DFT results

Formula	System	Method	Remark	Result
HF* → F* + H* elementary step on the (112) facet of tetragonal WSi₂ (Si termination, 12.1 F/nm² precoverage)	1.24 nm² cell	r2SCAN+rVV10//rev-vdW-DF2	not checked against measurements; the surface itself rearranges; an adsorbed state may be short-lived; the layer has a lower arrangement that the search missed; the search may have missed a lower arrangement of the layer; may include a further rebuilding of the surface	reaction energy relative to isolated adsorbed species, without coadsorbate interactions -1.06 eV
Pt(CH₃)(CO)₂* → Pt(CO)₂* + CH₃* on Pt(111)	-	r2SCAN+rVV10//rev-vdW-DF2	this method puts whole depositions too far uphill; a ligand is bound by another atom than usual	reaction energy relative to isolated adsorbed species, without coadsorbate interactions -0.09 eV
the reaction cyclo[CCCHCHCH]* → CCHCHCHC* on Ir(100)	-	r2SCAN+rVV10//rev-vdW-DF2	not checked against measurements	reaction energy relative to isolated adsorbed species, without coadsorbate interactions -0.50 eV
Si(111), with one CH3 on each top Si atom	etch step (*Si)3Si(CH3) + HF(g) → (*Si)2SiF(CH3) + *SiH (HF breaking the Si-Si back bond), 1.15 nm² cell	r2SCAN+rVV10	not checked against measurements	product energy relative to the separated reactants at the best site found -0.07 eV
vitreous GeO₂	reaction Ge-O + HBr → Ge-Br + H-O of one molecule with one Ge-O bond, mean over 3 typical bonds	rev-vdW-DF2 on r2SCAN+rVV10 geometries	the same calculation in r2SCAN+rVV10 missed its lab check on reaction energies; a learned potential made the glass; at some sites the attacked bond doesn't fully break	reaction energy relative to the gas-phase molecule and the pristine glass (negative = exothermic) 0.35 eV
the reaction NH3* → NH2* + H* on Mo(321) precovered with 1.2 PhEt per nm²	1.67 nm² cell, PhEt: ethylbenzene	RPBE//rev-vdW-DF2	not checked against measurements	reaction energy relative to isolated adsorbed species, without coadsorbate interactions -1.32 eV
amorphous Si₄₄O₆₆ cell representing SiOₓ at x = 1.5	reaction Si-O + NH3 → Si-NH2 + H-O of one molecule with one Si-O bond, at one 1.63 Å bond picked as typical, with the attacked Si bonded to 4 O, and the leaving O to 2 Si at an angle of 156° to the bond	r2SCAN on r2SCAN+rVV10 geometries	the same calculation in r2SCAN+rVV10 missed its lab check on reaction energies; the glass is a bond-switching model	reaction energy relative to the gas-phase molecule and the pristine glass (negative = exothermic) 1.22 eV
amorphous HfO₂ with 6.7 OH groups per square nanometer	reaction O-AlMe2* + H2O → O-AlMe(OH)* + CH4 (co-reactant's ligand exchange; following O-H* + AlMe3 → O-AlMe2* + CH4; the grafted Al is bonded to one O and one OH of the surface), 1.19 nm² cell	r2SCAN+rVV10	not checked against measurements; one patch of a glass that a learned potential made; other bonds change too	energy of reaction between isolated reactants and isolated products -0.93 eV; reaction energy to the adsorbed product state, referenced to the separated reactants, before desorption -1.14 eV; desorption energy of the gaseous product 0.20 eV
step cyclo[CH(SiI₃)CHCHCHCH]* → (C5H5)* + SiI₃* on Mo/Si-terminated tetragonal MoSi₂(110)	-	optB88-vdW//rev-vdW-DF2	not checked against measurements	reaction energy relative to isolated adsorbed species, without coadsorbate interactions -0.73 eV
(101) face of α-cristobalite (SiO₂) bearing 4.9 single silanols (≡Si–OH) per square nanometre	reaction O-InMe2* + H → O-InMe* + CH4 (ligand's removal by a hydrogen atom; following O-H* + InMe3 → O-InMe2* + CH4; the grafted In is bonded to one O and one OH of the surface), 1.63 nm² cell	HSE06-D3(BJ)//r2SCAN+rVV10	not checked against measurements	E(separated products) − E(separated reactants) -1.78 eV; ΔE_rxn from separated reactants to products still adsorbed on the surface -1.96 eV; desorption energy of the gas-phase product 0.18 eV
HfF₄(100)	ligand transfer F* + AlCl(CH3)2 → CH3* + AlFCl(CH3), which hands CH3 to a top Hf atom (originally bonded to 6 F; already with 2 CH3 in place of as many F), 1.52 nm² cell	rev-vdW-DF2//r2SCAN+rVV10	not checked against measurements; other bonds change too	reaction energy to the adsorbed products, referenced to the separated reactants, excluding desorption -0.31 eV
clean InN(0001̄) surface with indium adatoms in a (2×2) arrangement	reaction HCl(g) → Cl* + H* (dissociative adsorption; Cl goes to the In adatom and H to the N rest atom) at an adatom and the nearest rest atom (bare In and bare N), 1.30 nm² cell	r2SCAN+rVV10	not checked against measurements	energy of reaction, from isolated reactants to product -3.80 eV
reaction Ta(cyclo[CCHCHCHCH])(CO)4* → Ta(CO)4* + cyclo[CCHCHCHCH]* on N-terminated ε-TaN(10-11)	-	rev-vdW-DF2	this method puts whole depositions too far uphill; an adsorbate's ring lies on the surface, and has nearly left its metal	reaction energy relative to isolated adsorbed species, without coadsorbate interactions -1.35 eV
the reaction Rh(acac)(CO)2* → Rh(acac)(CO)* + CO* on Rh(100)	acac: acetylacetonate	optB88-vdW//rev-vdW-DF2	this method puts whole depositions too far uphill	reaction energy relative to isolated adsorbed species, without coadsorbate interactions -0.08 eV
surface reaction cyclo[C(CH)CCHCHCH]* → cyclo[C(CH)CCCHCH]* + H* over the Al-terminated (101̄1) plane of Ni₂Al₃	-	RPBE//rev-vdW-DF2	not checked against measurements	reaction energy relative to isolated adsorbed species, without coadsorbate interactions 0.13 eV
the reaction HCHO* → CH2* + O* on Al/Cu-terminated η2-CuAl(001) (axes b < c < a)	-	optB88-vdW//rev-vdW-DF2	not checked against measurements	reaction energy relative to isolated adsorbed species, without coadsorbate interactions -0.91 eV
fluorinated α-Al₂O₃(0001) with 15.3×10¹⁴ F/cm²	ligand transfer F* + TiCl4 → Cl* + TiFCl3, which hands Cl to a top Al atom (originally bonded to 3 O and 3 F; already with 1 Cl in place of as many F), 1.37 nm² cell	ωB97M-V//r2SCAN+rVV10	not checked against measurements; a surface atom is also pulled from its site	reaction energy to the adsorbed products, referenced to the separated reactants, excluding desorption 1.54 eV
surface reaction CHCHCHCHCCH_ads → CHCCHCHCHC_ads + H_ads on TiN(100), N/Ti termination	-	rev-vdW-DF2	not checked against measurements	reaction energy relative to isolated adsorbed species, without coadsorbate interactions 0.81 eV
reaction H₂* + F* → HF* + H* on Ru(0001) precovered with 11.8 F per nm²	1.02 nm² cell	rev-vdW-DF2	not checked against measurements; an adsorbed state may be short-lived	reaction energy relative to isolated adsorbed species, without coadsorbate interactions -1.21 eV
CH₂NH₂* → CHNH₂* + H* on Al/Cu-terminated θ-CuAl₂(101)	-	r2SCAN+rVV10//rev-vdW-DF2	not checked against measurements	reaction energy relative to isolated adsorbed species, without coadsorbate interactions 0.48 eV
the reaction SiH3Cl* → SiH3* + Cl* on Ni/Si-terminated NiSi(111) precovered with 1.9 acac per nm²	1.54 nm² cell, acac: acetylacetonate	r2SCAN+rVV10//rev-vdW-DF2	not checked against measurements	reaction energy relative to isolated adsorbed species, without coadsorbate interactions -1.28 eV
H-free a-SiO_xC_y with 9 at.% C (cell composition Si₄₂C₁₀O₆₄)	reaction Si-O + CH3OH → Si-OCH3 + H-O of one molecule with one Si-O bond, at one 1.66 Å bond picked as typical, with the attacked Si bonded to 3 O and 1 C, and the leaving O to 2 Si at an angle of 129° to the bond	r2SCAN on r2SCAN+rVV10 geometries	the same calculation in r2SCAN+rVV10 missed its lab check on reaction energies; the glass is a bond-switching model	reaction energy relative to the gas-phase molecule and the pristine glass (negative = exothermic) 1.02 eV
the reaction RuH2* → RuH* + H* on Al/Ru-terminated RuAl(110)	-	optB88-vdW//rev-vdW-DF2	this method puts whole depositions too far uphill	reaction energy relative to isolated adsorbed species, without coadsorbate interactions -0.22 eV
SiH₄* → SiH₃* + H* on Si-terminated C54-TiSi₂(111) with 6.6 I/nm² preadsorbed	1.36 nm² cell	optB88-vdW//rev-vdW-DF2	not checked against measurements; the surface itself rearranges; an adsorbed state may be short-lived	reaction energy relative to isolated adsorbed species, without coadsorbate interactions 0.43 eV